Within r²SCAN, a Mg atom occupying a Hf lattice site in monoclinic hafnium(IV) oxide (space group P2_1/c) (net charge: +1, unpaired electrons: 1) (remark: rough, as a distortion around the defect is nearly unstable) is found to have an on-site force constant of Mg (softest direction) of 7.4 eV/Å², an on-site force constant of Mg (intermediate direction) of 10.9 eV/Å² and an on-site force constant of Mg (stiffest direction) of 14.8 eV/Å².